crystal & symmetry & case & theory & remark & result & experiment \\
\hline
cobalt nickel germanide CoNiGe$_2$ & Pmc2$_1$, No. 26 & +2.25% shear strain between [100] and [010] & DFT-PBE & - & calculated band gap 0.00 eV & - \\
strontium yttrium indium selenide Sr$_2$YInSe$_5$ & Cmc2$_1$, No. 36 & on the lattice of Ba2YInSe5 & DFT (LDA) & - & calculated band gap 1.10 eV & - \\
zinc-blende BP & F-43m & - & r2SCAN+D3(BJ) & - & bulk modulus 174 GPa & bulk modulus = 173 GPa \\
spinel MgTi$_2$O$_4$ & - & -1.6% biaxial strain in the (001) plane & PET-OMat-S (machine-learned potential) & - & volume 11.0 Å³/atom & - \\
PbSnSeTe & P4/mmm & - & DFT (LDA) & - & volume 29.0 Å³/atom & - \\
Sc$_2$GeSiO$_7$ & Cm, No. 8 & - & DFT-PBEsol & without LO-TO splitting & highest zone-center phonon 1072 cm-1 & - \\
intermetallic YHfCoNi & Pmc2$_1$, No. 26 & - & DFT-PBE & - & longest distance from Ni to its first shell of neighbours 2.801 Å & - \\
ZnGeO3 & R3c & on the lattice of ZnSnO3 & DFT-PBEsol & - & calculated smallest direct gap 0.343 eV & - \\